Computed values

crystal, symmetry, case, functional, remark, result
amorphous Ga-Zn mixed oxide with a molar Ga-to-Zn ratio of 1:5, -, "O atom (neighbours Ga at 1.83 Å (which has 4 O), Zn at 1.93 Å (4 O), Zn at 1.94 Å (4 O)), quenched sample no. 2, free of defects, convolved with a 1 eV broadening function, energies calibrated on the observed peak of ZnO", LAK with a full core hole on r2SCAN geometries, such values missed their lab check; a learned potential made the glass, "O K-edge absorption onset at a cross section of 0.25 Mb 532.00 eV; E_centroid (O K-edge XAS, 528–548 eV) 538.75 eV; O K-edge XAS peak position (1st of 3 peaks) 534.2 eV; photon energy of O K-edge absorption peak 2 of 3 542.5 eV; O K-edge photoabsorption peak location (no. 3 of 3) 545.6 eV"
rutile GeO₂, P4₂/mnm, tungsten replacing germanium (W_Ge), DD-RSH-CAM, -, "nearest-neighbour W–O distance, charge state +2 1.88 angstrom; magnitude of the W displacement from its lattice site for defect charge +2 0.00 angstrom; nearest-neighbour W–O distance, charge state +1 1.93 angstrom; magnitude of the W displacement from its lattice site for defect charge +1 0.00 angstrom"
Ge (Fd-3m) with Zn on 1.56% of the Ge sites (6.8×10²⁰ cm⁻³), -, "periodic array of neutral dopants, at the undoped r2SCAN lattice, no spin-orbit coupling, conduction band edge taken at L", HSE06 on r2SCAN geometries, not checked against measurements, undoped-host Γ-valley offset E_Γ − E_c -0.043 eV; shift of the Γ-point conduction band valley relative to E_C after doping 0.027 eV; height of the valley at 0.81 of the Γ-to-X distance above the bottom of the conduction band in the pure host 0.323 eV; dopant-induced change in the offset from the band edge of the conduction valley at 0.81 of the Γ–X line -0.009 eV
diamond cubic Si, -, "bismuth–carbon defect pair (Bi_Si–C_Si), lowest formation energy configuration for each q", HSE06, -, "lowest eigenvalue of the elastic dipole tensor in charge state -1, with the Fermi level at the VBM (positive for lattice expansion) -10.2 eV; intermediate principal value of the force dipole tensor (elastic dipole, positive for dilation of the crystal) in the -1 charge state, E_F at the valence band top -10.2 eV; most positive principal value of the elastic dipole tensor for charge state -1, Fermi level pinned at the VBM (positive for an expansive defect) 7.8 eV"
short-circuited TaN(111)/Hf₀.₅Zr₀.₅O₂(001)/TaN(111) capacitor with a polar Pca2_1 film and Ta-terminated electrodes, -, "8 cation planes thick, ordered alloy, rock-salt TaN strained to fit the film, abrupt single-domain model, polarization counted from cubic fluorite, with 1/2 O removed and 1/2 F added for each outermost cation at its top interface, polarized toward the top interface", r2SCAN+rVV10, not checked against measurements; an electrode reconstructed, "through-thickness electric field in the film (positive along P, negative against it) 4.1 MV/cm"
w-AlN, -, "calcium–hafnium defect pair (Ca_Al–Hf_Al), charge -1, spin 1/2, about C1 symmetry, nucleus: Al with 4 N at 1.89 to 1.92 Å, 2.99 Å from the atom with the most spin", PBEsol on HSE06 geometries, -, ²⁷Al C_Q -1.81 MHz; spin density integrated over the atom's Voronoi cell 0.096 electrons
gas-phase reaction between Si(CH₃)₄ and atomic H yielding Si(CH₂)(CH₃)₃ and H₂ by abstraction, -, -, transition-state theory with Eckart tunneling on r2SCAN-D4//ωB97X-D3(BJ), -, log10 of the bimolecular rate constant in cm³/(molecule·s) at 100 °C (high-pressure limit) -11.0; log10 of the bimolecular rate constant in cm³/(molecule·s) at 200 °C (high-pressure limit) -10.7; log10 of the bimolecular rate constant in cm³/(molecule·s) at 300 °C (high-pressure limit) -10.6; log10 of the bimolecular rate constant in cm³/(molecule·s) at 400 °C (high-pressure limit) -10.4
elementary step cyclo[CCH(O)CH₂CH₂CCHCH₂CH₂]* + O* -> cyclo[CCCH₂CH₂CCH(O)CH₂CH₂]* + OH* on the Ir(100) surface, -, -, r2SCAN+rVV10//rev-vdW-DF2, not checked against measurements, ΔE_rxn (species adsorbed separately) -0.66 eV